Simulation summary

ωB97X-D3(BJ) predicts that an intermediate of the gas-phase abstraction NiCl2 + GeH3 → NiCl + GeH3Cl (doublet, with both the old and the new bonds) has a Ni-Cl bond length (bond that breaks during the reaction) of 2.20 angstrom, a Mayer bond order of the reaction's scissile Ni–Cl bond of 0.53, a r_Ge–Cl (bond formed during the reaction) of 2.25 angstrom and a Ge-Cl MBO (bond formed on reaction) of 0.73.

ωB97X-D3(BJ) predicts that the gas-phase protolysis NiHCl + H2 → NiH2 + HCl has a length of the reacting Ni–Cl bond in the first reactant of 2.12 angstrom, a Ni–Cl Mayer bond order in the first reactant (reacting bond) of 0.98, a Hirshfeld partial charge on the Ni atom of the first reactant of 0.42 e, an interatomic distance of the second reactant's H–H bond involved in the reaction of 0.76 angstrom and a Mayer bond index of the reacting H–H bond of the second reactant of 1.00.

ωB97X-D3(BJ) gives the gas-phase adduct of NiCl₂ with Si₂Cl₆ preceding the silylation step that forms Ni(SiCl₃)Cl and SiCl₄ (spin multiplicity 3) a Ni-Cl bond length (bond that breaks during the reaction) of 2.20 angstrom, a Mayer bond order of the reaction's scissile Ni–Cl bond of 0.77, a Si···Si separation for the bond broken by the reaction of 2.33 angstrom, a MBO(Si–Si), bond broken by the reaction of 0.89, a r_Ni–Si (bond formed during the reaction) of 3.41 angstrom and a Ni-Si MBO (bond formed on reaction) of 0.02.

ωB97X-D3(BJ) gives the transition state of the gas-phase insertion NiCl2 + SiF2 → Ni(SiClF2)Cl (singlet path) (remark: spin-contaminated) a breaking Ni–Cl bond length of 2.21 angstrom, a Mayer bond order of the breaking Ni–Cl bond of 0.69, a r(Ni–Si) for the bond being formed of 2.62 angstrom, a Mayer bond order of the developing nickel–silicon bond of 0.33, a r(Si–Cl) for the bond being formed of 2.41 angstrom and a Mayer bond order of the developing silicon–chlorine bond of 0.53.